Calculated properties

S₂SeZr (space group P2₁/m) was studied in vdW-DF3-opt2, where its density equals 4.43 g/cm³ and its energy above competing phases equals 62 meV/atom.
GaNb₆Sn (space group Pm3̄) was studied in DFT (r2SCAN), where its volume equals 17.9 Å³/atom.
I₄MgPb (space group P2/m) was studied in HSE06+D3, where its net magnetic moment equals 0.00 μB/atom.
Ni₂Tc (space group Immm) was studied in DFT (r2SCAN), where its density equals 10.25 g/cm³, its energy above competing phases equals 70 meV/atom, its cohesive energy equals 5.17 eV/atom and its states at Fermi level equals 0.71 per eV per atom.
a MnO₄Ti₂(101) slab (space group I4₁/a) was studied in r2SCAN+U+rVV10, where its surface energy equals 1.61 J/m2.
Within DFT (r2SCAN), S₂Sc₃Si (space group P3̄m1) is found to have a formation energy of -1.65 eV/atom.
Within DFT (r2SCAN), B₂Mg₃O₈Ti (space group Pmc2₁) is found to have a bulk modulus of 147 GPa.
Hydrogen in an interstitial position in AlPd₂ (space group Cmmm) was studied in DFT (r2SCAN), where its binding energy of one added H atom equals -0.07 eV, its volume that one added H atom takes up equals 2.8 Å³ and its change of the cell's net moment with one H atom added equals 0.00 μB.
O₃SrZn₂ (space group Pmn2₁) was studied in hybrid DFT (HSE06), where its formation energy equals -1.89 eV/atom.
Within DFT (r2SCAN), Ga₁₁LiNb₁₈ (space group C2) is found to have a net magnetic moment of 0.00 μB/atom.
The (31-1) surface of Sm2W2C3 (space group C2/m) was studied in the study of adsorption in HSE06+D4 (starting from r2SCAN's structures), where its adsorption energy of H by HSE06+D4 equals -1.25 eV.
Cr₂HgO₄ (space group Fd3̄m) was studied in hybrid DFT (HSE06), where its calculated least direct gap equals 3.09 eV and its calculated band gap with spin-orbit coupling equals 2.41 eV.